Within LC-ωPBE-D3(BJ)/SMD//B3LYP-D4 with no outer waters, the aqueous conversion of [MoO2F(OH)3]³⁻ (distorted octahedral, doublet) to [MoO3F(OH)]³⁻ (trigonal bipyramidal, doublet) (mass-balanced with liquid-phase water) (remark: not checked against measurements) is found to have a standard Gibbs energy change at 25 °C of 18.7 kJ/mol. the aqueous conversion of [Ce(H3SiO4)(H2O)7]³⁺ (square antiprismatic, singlet, ligand bound by 1 O, protonated at O ×3) to [Ce(H3SiO4)(H2O)8]³⁺ (tricapped trigonal prismatic, singlet, ligand bound by 1 O, protonated at O ×3) (balanced by liquid water; ligand, in any protonation state: silicate) was studied in ωB97M-V/SMD//B3LYP-D4 with no outer waters (remark: not checked against measurements), where its standard Gibbs energy change at 25 °C equals 6.5 kJ/mol. Within ωB97M-V/SMD//B3LYP-D4 with 12 explicit outer waters and a learned potential's vibrations, the aqueous conversion of [Pb(C3H4N2)(OH)(H2O)2]⁺ (seesaw, singlet, ligand bound by 1 ring N, protonated at ring N) to [Pb(C3H4N2)(OH)(H2O)]⁺ (trigonal pyramidal, singlet, ligand bound by 1 ring N, protonated at ring N) (balanced by liquid water; ligand, in any protonation state: pyrazole) (remark: not checked against measurements; unsure by about 10 kJ/mol) is found to have a standard Gibbs energy change at 25 °C of 11.0 kJ/mol. the aqueous conversion of [Zn(NO3)(H2O)5]⁺ (octahedral, singlet, ligand bound by 1 O) to [Zn(NO3)(H2O)4]⁺ (octahedral, singlet, ligand bound by 2 O) (balanced by liquid water; ligand, in any protonation state: nitrate) was studied in ωB97M-V/SMD//B3LYP-D4 with no outer waters (remark: not checked against measurements), where its standard Gibbs energy change at 25 °C equals -5.2 kJ/mol. Within PBE0-D3(BJ)/SMD//B3LYP-D4 with no outer waters, the aqueous conversion of [Hf(HO2)(O2)(OH)3(H2O)]²⁻ (distorted pentagonal bipyramidal, singlet, ligand bound by 3 O, protonated at O) to [Hf(HO2)2(OH)4]²⁻ (octahedral, singlet, ligand bound by 2 O, protonated at O ×2) (balanced by liquid water; ligand, in any protonation state: peroxide) (remark: not checked against measurements) is found to have a standard Gibbs energy change at 25 °C of -0.6 kJ/mol. the aqueous conversion of [Al(C2H4NO2)(OH)(H2O)3]⁺ (octahedral, singlet, ligand bound by 1 amine N and 1 carboxyl O) to [Al(C2H5NO2)(OH)2(H2O)3]⁺ (octahedral, singlet, ligand bound by 1 carboxyl O, protonated at amine N) (balanced by liquid water; ligand, in any protonation state: glycinate) was studied in r2SCAN-D4/SMD//B3LYP-D4 with no outer waters (remark: not checked against measurements), where its standard Gibbs energy change at 25 °C equals 14.8 kJ/mol. the aqueous conversion of [Sn(C3H4N2)(H2O)3]²⁺ (distorted seesaw, singlet, ligand bound by 1 ring N, protonated at ring N) to [Sn(C3H4N2)(H2O)5]²⁺ (pentagonal pyramidal, singlet, ligand bound by 1 ring N, protonated at ring N) (balanced by liquid water; ligand, in any protonation state: imidazole) was studied in ωB97M-V/SMD//B3LYP-D4 with no outer waters (remark: not checked against measurements), where its standard Gibbs energy change at 25 °C equals 15.8 kJ/mol. the aqueous conversion of [Ga(CH3N5)2(OH)2(H2O)2]⁺ (octahedral, singlet, ligand bound by 2 ring N, protonated at ring N ×2) to [Ga(CH3N5)2(OH)2]⁺ (tetrahedral, singlet, ligand bound by 2 ring N, protonated at ring N ×2) (balanced by liquid water; ligand, in any protonation state: 5-aminotetrazolate) was studied in r2SCAN-D4/SMD//B3LYP-D4 with no outer waters (remark: not checked against measurements), where its standard Gibbs energy change at 25 °C equals 3.4 kJ/mol.